Task: estimate the r²SCAN+rVV10 result for PbLaO2(NO3) (Cm, #8).
Answer: electric field gradient V_zz at N 0.68 ×10²¹ V/m², η of the EFG at N 0.49, magnitude of e²qQ/h at the N site 0.337 MHz and max. NQR freq. (N) 0.294 MHz

Q: What does r²SCAN give for RhPdZn2 (P4/mmm, #123)?
A: The electric field gradient V_zz at Rh is 1.20 ×10²¹ V/m², the η of the EFG at Rh is 0.00, the electric field gradient V_zz at Pd is -2.68 ×10²¹ V/m², the η of the EFG at Pd is 0.00, the magnitude of e²qQ/h at the Pd site is 42.7 MHz and the max. NQR freq. (Pd) is 12.8 MHz.